DFT results

At the DFT-PBE level, a (11-20) surface slab of cadmium sulfide CdS (thickness t ≈ 8 Å) shows a cell length a of 6.817 Å, a unit cell dimension b of 7.255 Å, an average nearest-neighbour interatomic distance of 2.497 Å and a z_max − z_min of the atomic positions of 6.587 Å.
According to DFT-r2SCAN, the neutral Cr vacancy in a sheet of CrSiTe3 (periodic cell with 30 atoms) has a work function of 5.42 eV.
At the DFT-PBEsol level, a neutral In antisite on the Bi site in a sheet of bismuth indium selenide BiInSe3 (35-atom supercell, elemental reference states) shows a formation energy E_f of -0.29 eV.
According to DFT-r2SCAN, Ag3Cu3AlSn [Pm] has an electronic DOS in a window of about ±0.4 eV centered on the Fermi energy of 0.269 states/eV per atom.